Relaxed structures from a DFT study of Fe on In's site at the P core of the 90° Shockley partial in InP (F-43m)

They can include metastable forms and reference structures, such as a clean host or a free molecule. Learned potentials proposed many of the starting structures, and made any amorphous part.

The defect in the dipole's cell (FeIn287P288, charge -1, net moment 4 μB), relaxed in r2SCAN:
576
Lattice="20.4103 -20.5032 0.021 22.9027 20.5032 -0.0398 0 0 16.707" pbc="T T T"
P 11.419 -10.668 0.022
In 8.952 -6.366 0.016
In 30.69 -6.36 -0.002
P 37.683 -3.93 -0.002
P 8.852 -3.811 0.015
In 3.961 -2.979 0.006
In 1.104 0.427 0.002
In 8.184 0.408 0.034
P 36.877 2.937 -0.005
P 22.076 2.988 -0.012
In 17.378 3.901 -0.006
In 24.496 3.86 -0.015
P 17.441 6.445 0.003
P 24.601 6.418 -0.006
P 31.884 6.356 0.039
In 34.306 7.25 -0.007
In 19.832 7.282 -0.005
In 27.024 7.259 0
P 12.641 9.799 -0.02
P 19.839 9.833 0.004
P 27.054 9.823 -0.005
In 15.035 10.631 0.031
In 22.235 10.693 -0.009
In 29.473 10.683 0.008
P 29.44 13.247 -0.014
P 22.18 13.251 -0.014
In 17.381 14.026 -0.004
In 24.585 14.103 -0.02
In 19.627 17.492 -0.031
P 3.529 -0.441 0.066
In 31.858 3.773 0.109
P 14.997 13.177 0.087
In 14.547 0.595 0.194
In 33.128 -3.107 0.294
P 33.922 -0.631 0.9
In 12.056 0.597 1.46
P 35.995 -0.631 1.742
P 12.757 -3.717 1.928
In 12.675 -6.296 2.029
P 30.041 -0.493 1.99
In 25.402 0.435 1.975
In 40.842 0.446 2.04
P 11.425 3.04 2.011
In 6.755 3.899 2.03
In 13.787 3.946 2.045
In 9.065 7.289 2.026
P 22.837 20.056 2.046
P 17.623 -17.507 2.09
In 20.034 -16.648 2.094
P 19.914 -14.094 2.092
P 27.083 -14.058 2.064
In 15.03 -13.266 2.098
In 22.321 -13.238 2.09
P 15.039 -10.686 2.093
P 22.289 -10.683 2.086
P 29.446 -10.674 2.072
In 31.851 -9.877 2.078
In 10.216 -9.763 2.116
In 17.468 -9.822 2.093
In 24.69 -9.815 2.085
P 17.524 -7.256 2.097
P 24.727 -7.263 2.082
P 31.828 -7.339 2.069
P 10.233 -7.176 2.102
In 19.953 -6.402 2.088
In 27.13 -6.411 2.074
P 27.238 -3.857 2.064
P 5.22 -3.816 2.107
P 20.118 -3.843 2.09
In 36.498 -3.144 2.099
In 22.553 -2.972 2.061
In 29.646 -3.046 2.058
In 7.645 -2.913 2.14
In 15.286 -2.926 2.057
P 15.908 -0.438 2.116
P 22.955 -0.428 2.054
In 4.781 0.431 2.131
In 18.283 0.425 2.105
P 4.391 2.977 2.07
P 18.509 2.983 2.082
P 25.714 2.987 2.06
In 35.536 3.718 2.08
In 28.174 3.804 2.06
In 20.903 3.852 2.081
P 35.508 6.318 2.069
P 21.006 6.411 2.086
P 28.247 6.38 2.08
P 13.838 6.48 2.079
In 30.677 7.235 2.131
In 16.244 7.265 2.092
In 23.407 7.278 2.084
P 16.241 9.81 2.115
P 23.436 9.839 2.083
P 30.707 9.819 2.096
In 18.631 10.663 2.094
In 25.847 10.695 2.082
P 18.58 13.215 2.094
P 25.811 13.258 2.073
In 20.965 14.085 2.077
In 28.227 14.127 2.077
P 20.831 16.642 2.059
In 23.219 17.509 2.05
In 34.211 -6.537 2.222
P 33.031 2.881 2.248
P 7.235 -0.376 2.252
P 34.153 -3.999 2.411
In 32.34 0.408 2.639
P 12.321 -0.417 3.853
In 28.832 0.42 4.027
In 37.073 0.422 3.989
In 26.104 -2.988 4.147
In 11.647 -2.882 4.088
P 26.446 -0.439 4.127
P 39.557 -0.438 4.057
P 14.923 2.977 4.119
P 36.846 2.968 4.149
P 7.875 3.105 4.14
In 39.284 3.837 4.131
In 10.266 3.942 4.109
P 10.255 6.484 4.117
P 24.432 16.647 4.144
In 19.627 17.524 4.135
P 21.227 -17.519 4.181
In 23.628 -16.66 4.183
P 16.276 -14.105 4.18
P 23.507 -14.106 4.178
In 18.697 -13.247 4.178
In 25.903 -13.248 4.171
P 11.423 -10.679 4.195
P 18.679 -10.687 4.176
P 25.855 -10.697 4.172
In 28.252 -9.865 4.166
In 13.836 -9.766 4.172
In 21.094 -9.83 4.174
P 21.145 -7.272 4.172
P 28.248 -7.327 4.17
P 13.864 -7.182 4.15
In 30.661 -6.585 4.178
In 16.317 -6.363 4.181
In 23.552 -6.402 4.166
In 9.032 -6.236 4.194
P 30.633 -4.063 4.162
P 37.693 -3.903 4.205
P 16.441 -3.8 4.187
P 23.694 -3.846 4.162
P 9.067 -3.629 4.199
In 3.934 -2.991 4.185
In 18.914 -2.966 4.171
P 3.535 -0.448 4.174
P 19.367 -0.434 4.232
In 1.13 0.432 4.152
In 14.718 0.403 4.192
In 21.801 0.433 4.171
P 29.358 2.944 4.184
P 22.092 2.986 4.163
In 17.313 3.831 4.162
In 24.512 3.852 4.151
P 31.88 6.349 4.243
P 17.407 6.391 4.18
P 24.618 6.417 4.164
In 19.803 7.249 4.173
In 34.309 7.235 4.164
In 12.65 7.298 4.164
In 27.04 7.273 4.164
P 12.634 9.838 4.167
P 19.825 9.806 4.178
P 27.082 9.845 4.165
In 15.044 10.617 4.211
In 22.221 10.676 4.172
In 29.503 10.731 4.175
P 22.171 13.234 4.165
P 29.51 13.314 4.159
In 17.385 14.044 4.188
In 24.573 14.091 4.159
In 31.849 3.766 4.331
P 15.019 13.156 4.264
In 8.36 0.588 4.381
In 32.918 -3.13 4.495
P 32.249 -0.636 5.125
In 10.846 0.59 5.65
P 30.171 -0.631 5.949
P 36.117 -0.504 6.138
In 40.812 0.43 6.147
In 29.582 -3.127 6.243
In 25.366 0.456 6.245
P 11.431 3.039 6.174
In 20.895 3.837 6.248
In 28.134 3.85 6.247
In 13.82 3.864 6.221
P 13.83 6.422 6.237
In 9.066 7.28 6.219
P 25.802 13.238 6.245
In 28.216 14.104 6.241
P 20.823 16.653 6.23
In 23.213 17.52 6.229
P 22.844 20.071 6.194
P 17.597 -17.519 6.263
In 20.016 -16.662 6.267
P 19.902 -14.104 6.27
P 27.082 -14.066 6.273
In 15.071 -13.223 6.269
In 22.312 -13.25 6.268
P 15.054 -10.656 6.256
P 22.279 -10.692 6.266
P 29.447 -10.678 6.259
In 31.851 -9.872 6.287
In 10.219 -9.766 6.282
In 17.482 -9.813 6.263
In 24.679 -9.827 6.258
P 17.533 -7.254 6.255
P 24.708 -7.275 6.261
P 31.839 -7.334 6.295
P 10.234 -7.179 6.279
In 19.959 -6.404 6.259
In 27.113 -6.447 6.262
In 12.675 -6.298 6.263
P 27.188 -3.894 6.258
P 5.2 -3.846 6.263
P 20.112 -3.849 6.253
P 12.747 -3.714 6.269
In 36.495 -3.053 6.281
In 22.538 -2.978 6.254
In 7.613 -2.92 6.265
In 15.258 -2.911 6.299
P 6.99 -0.433 6.315
P 22.958 -0.438 6.26
In 4.621 0.424 6.297
In 18.126 0.43 6.306
P 4.381 2.982 6.257
P 18.487 2.977 6.254
P 25.693 3.003 6.254
In 35.633 3.84 6.28
In 6.756 3.888 6.256
P 21.001 6.4 6.258
P 28.235 6.412 6.264
P 35.556 6.403 6.255
In 16.227 7.248 6.27
In 23.406 7.264 6.252
In 30.665 7.264 6.307
P 16.236 9.797 6.298
P 23.433 9.825 6.256
P 30.703 9.839 6.271
In 18.629 10.649 6.266
In 25.846 10.676 6.254
P 18.586 13.201 6.268
In 20.965 14.093 6.25
In 34.23 -6.528 6.37
P 15.663 -0.374 6.415
P 33.216 2.937 6.432
P 34.181 -3.985 6.497
In 33.833 0.455 6.826
P 10.574 -0.436 8.027
In 29.135 0.425 8.203
In 37.351 0.4 8.172
In 25.895 -13.199 8.346
P 25.873 -10.652 8.348
In 28.277 -9.814 8.345
P 13.898 -7.229 8.328
In 16.34 -6.394 8.35
P 16.493 -3.841 8.345
P 23.7 -3.838 8.347
In 26.111 -2.964 8.35
In 11.274 -2.903 8.259
P 19.368 -0.452 8.344
P 39.74 -0.455 8.281
P 26.645 -0.434 8.26
In 21.774 0.437 8.33
P 36.874 2.935 8.349
P 7.933 2.982 8.322
P 22.076 2.988 8.343
P 29.393 2.971 8.314
P 15.001 3.11 8.333
In 10.293 3.896 8.274
In 17.379 3.9 8.347
In 24.495 3.86 8.343
In 39.287 3.851 8.326
P 10.253 6.443 8.3
P 24.602 6.418 8.349
In 12.652 7.258 8.327
In 19.832 7.281 8.348
In 34.306 7.251 8.348
P 12.64 9.8 8.344
In 22.235 10.692 8.345
P 29.441 13.246 8.339
P 22.18 13.25 8.339
In 24.585 14.102 8.333
P 24.451 16.659 8.316
In 19.622 17.49 8.328
P 21.216 -17.522 8.357
In 23.614 -16.658 8.361
P 16.279 -14.092 8.362
P 23.511 -14.099 8.356
In 18.701 -13.238 8.36
P 11.419 -10.667 8.376
P 18.677 -10.677 8.357
In 13.845 -9.799 8.352
In 21.093 -9.822 8.355
P 21.14 -7.262 8.354
P 28.3 -7.263 8.354
In 8.952 -6.366 8.369
In 23.552 -6.398 8.354
In 30.7 -6.425 8.375
P 30.768 -3.862 8.377
P 37.674 -3.929 8.366
P 8.853 -3.811 8.368
In 3.96 -2.979 8.36
In 18.943 -2.987 8.353
P 3.529 -0.442 8.419
In 1.103 0.426 8.356
In 8.184 0.407 8.387
P 17.44 6.444 8.357
P 31.884 6.359 8.393
In 27.025 7.256 8.359
P 19.839 9.833 8.357
P 27.055 9.821 8.35
In 15.035 10.63 8.387
In 29.473 10.683 8.362
P 14.997 13.178 8.447
In 17.381 14.027 8.352
In 14.547 0.596 8.547
In 31.866 3.776 8.47
In 33.169 -3.093 8.657
P 33.921 -0.615 9.26
In 12.056 0.597 9.813
P 35.996 -0.633 10.096
P 12.757 -3.718 10.281
P 17.622 -17.508 10.443
In 20.033 -16.648 10.448
P 19.913 -14.094 10.446
P 27.082 -14.059 10.419
In 22.32 -13.239 10.444
P 15.039 -10.686 10.447
P 22.288 -10.684 10.44
P 29.445 -10.677 10.43
In 31.849 -9.879 10.447
In 17.467 -9.822 10.448
In 24.688 -9.817 10.441
P 24.723 -7.265 10.438
In 19.952 -6.403 10.447
In 27.125 -6.414 10.445
In 12.675 -6.296 10.383
P 27.231 -3.86 10.432
In 22.549 -2.972 10.444
In 15.286 -2.926 10.411
P 30.049 -0.508 10.366
P 22.953 -0.429 10.411
In 25.399 0.437 10.352
In 40.841 0.446 10.395
P 4.391 2.977 10.423
P 11.425 3.04 10.365
P 18.509 2.983 10.435
P 25.714 2.988 10.418
In 35.535 3.718 10.436
In 28.175 3.801 10.442
In 6.755 3.898 10.384
In 13.787 3.946 10.399
In 20.903 3.852 10.436
P 35.508 6.318 10.423
P 21.006 6.41 10.439
P 28.248 6.377 10.441
P 13.838 6.479 10.434
In 9.064 7.287 10.382
In 16.244 7.265 10.446
In 23.407 7.278 10.439
P 23.436 9.838 10.436
In 18.631 10.662 10.447
In 25.848 10.695 10.436
P 18.58 13.215 10.45
P 25.811 13.258 10.426
In 20.965 14.085 10.431
In 28.227 14.127 10.431
P 20.831 16.641 10.414
In 23.218 17.509 10.404
P 22.836 20.056 10.4
In 15.03 -13.266 10.452
In 10.216 -9.763 10.47
P 17.523 -7.256 10.452
P 31.828 -7.342 10.457
P 10.233 -7.176 10.456
P 5.221 -3.816 10.46
P 20.115 -3.843 10.452
In 36.476 -3.151 10.472
In 29.645 -3.062 10.501
In 7.646 -2.913 10.494
P 15.908 -0.438 10.469
In 4.781 0.431 10.484
In 18.283 0.425 10.46
In 30.677 7.235 10.488
P 16.241 9.81 10.469
P 30.707 9.819 10.45
In 34.209 -6.529 10.579
P 7.235 -0.376 10.605
P 33.032 2.881 10.605
P 34.122 -3.996 10.798
In 32.344 0.408 11.025
P 12.32 -0.417 12.206
In 37.07 0.423 12.346
In 11.647 -2.882 12.441
P 39.555 -0.438 12.412
In 28.848 0.369 12.441
P 21.227 -17.519 12.534
In 23.628 -16.659 12.536
P 16.277 -14.105 12.534
P 23.508 -14.105 12.532
In 18.698 -13.246 12.533
In 25.903 -13.245 12.525
P 11.422 -10.68 12.549
P 18.681 -10.686 12.531
P 25.857 -10.696 12.526
In 28.252 -9.855 12.523
In 13.836 -9.767 12.526
In 21.096 -9.829 12.53
P 21.148 -7.271 12.528
P 28.25 -7.323 12.53
P 13.864 -7.182 12.504
In 30.645 -6.509 12.54
In 16.316 -6.364 12.536
In 23.556 -6.399 12.53
In 9.031 -6.236 12.547
P 16.439 -3.8 12.542
P 23.721 -3.847 12.526
In 3.936 -2.99 12.538
In 18.91 -2.966 12.532
P 26.447 -0.451 12.484
P 3.535 -0.448 12.528
In 1.13 0.433 12.505
In 14.718 0.403 12.546
In 21.801 0.433 12.531
P 14.923 2.975 12.472
P 22.091 2.987 12.518
P 36.846 2.969 12.503
P 7.875 3.105 12.494
In 17.313 3.831 12.515
In 39.284 3.837 12.484
In 10.266 3.942 12.463
In 24.512 3.851 12.511
P 17.407 6.391 12.533
P 24.618 6.417 12.519
P 10.255 6.483 12.471
In 19.803 7.249 12.526
In 34.308 7.234 12.519
In 12.65 7.297 12.521
In 27.039 7.273 12.522
P 12.635 9.835 12.528
P 19.826 9.806 12.531
P 27.081 9.846 12.519
In 22.221 10.676 12.525
In 29.502 10.731 12.529
P 22.171 13.234 12.518
P 29.509 13.314 12.513
In 17.383 14.043 12.544
In 24.574 14.092 12.512
P 24.434 16.647 12.496
In 19.625 17.525 12.488
P 37.692 -3.905 12.563
P 9.066 -3.63 12.552
In 26.151 -3.01 12.567
P 19.367 -0.434 12.587
P 29.367 2.912 12.551
P 31.88 6.346 12.598
In 15.043 10.62 12.564
P 15.017 13.157 12.619
P 30.507 -4.002 12.671
In 8.36 0.587 12.735
In 31.848 3.762 12.692
In 32.838 -3.134 12.885
P 32.225 -0.636 13.485
In 10.846 0.589 14.004
P 30.135 -0.835 14.3
P 36.114 -0.501 14.494
In 40.811 0.432 14.501
P 11.431 3.039 14.527
P 22.844 20.072 14.548
P 17.599 -17.517 14.616
In 20.018 -16.659 14.62
P 19.906 -14.101 14.623
P 27.082 -14.065 14.626
In 15.071 -13.223 14.622
In 22.316 -13.244 14.621
P 15.055 -10.655 14.61
P 22.288 -10.685 14.62
P 29.448 -10.676 14.612
In 31.845 -9.853 14.639
In 10.218 -9.767 14.635
In 17.483 -9.813 14.617
In 24.69 -9.81 14.611
P 17.535 -7.254 14.609
P 24.736 -7.259 14.613
P 31.827 -7.318 14.642
P 10.233 -7.179 14.632
In 19.961 -6.403 14.614
In 27.132 -6.371 14.611
In 12.674 -6.298 14.617
P 5.2 -3.845 14.617
P 20.118 -3.848 14.608
P 27.399 -3.843 14.602
P 12.745 -3.714 14.622
Fe 29.635 -3.114 14.64
In 36.482 -3.051 14.631
In 22.55 -2.984 14.609
In 7.613 -2.92 14.618
P 22.96 -0.441 14.615
In 25.373 0.448 14.602
P 4.382 2.983 14.611
P 18.486 2.978 14.608
P 25.697 2.999 14.607
In 20.894 3.838 14.602
In 28.143 3.84 14.604
In 35.633 3.839 14.634
In 6.756 3.89 14.61
In 13.821 3.862 14.575
P 13.832 6.418 14.591
P 21.001 6.4 14.612
P 28.237 6.406 14.617
P 35.557 6.402 14.608
In 16.227 7.248 14.623
In 9.066 7.283 14.573
In 23.405 7.264 14.605
P 23.433 9.826 14.61
P 30.702 9.839 14.624
In 18.629 10.648 14.619
In 25.845 10.679 14.607
P 18.588 13.199 14.621
P 25.802 13.24 14.598
In 20.965 14.093 14.603
In 28.216 14.104 14.595
P 20.827 16.653 14.58
In 23.215 17.521 14.581
In 34.218 -6.524 14.722
In 15.254 -2.911 14.653
P 6.99 -0.433 14.668
In 4.622 0.425 14.65
In 18.125 0.431 14.66
In 30.665 7.263 14.661
P 16.237 9.796 14.65
P 34.172 -3.985 14.848
P 15.662 -0.374 14.769
P 33.22 2.934 14.787
In 33.819 0.444 15.171
P 10.574 -0.435 16.381
In 29.164 0.372 16.463
In 37.35 0.402 16.525
P 30.72 -3.798 16.617
In 26.172 -2.983 16.632
In 11.273 -2.903 16.613
P 39.739 -0.454 16.635
P 26.655 -0.439 16.612
In 10.293 3.897 16.627
P 21.217 -17.521 16.711
In 23.615 -16.656 16.714
P 16.281 -14.09 16.715
P 23.513 -14.097 16.709
In 18.702 -13.236 16.713
In 25.897 -13.195 16.698
P 18.68 -10.675 16.71
P 25.878 -10.647 16.701
In 13.845 -9.799 16.705
In 21.097 -9.82 16.706
In 28.28 -9.799 16.694
P 21.147 -7.26 16.706
P 28.306 -7.253 16.697
P 13.897 -7.229 16.681
In 16.34 -6.394 16.702
In 23.561 -6.394 16.697
P 16.491 -3.84 16.698
P 23.738 -3.838 16.689
In 18.941 -2.987 16.701
P 19.368 -0.452 16.697
In 21.775 0.437 16.68
P 29.399 2.939 16.66
P 7.933 2.983 16.676
P 15.002 3.109 16.687
In 39.289 3.853 16.679
P 10.253 6.443 16.653
In 12.652 7.258 16.677
P 24.451 16.66 16.669
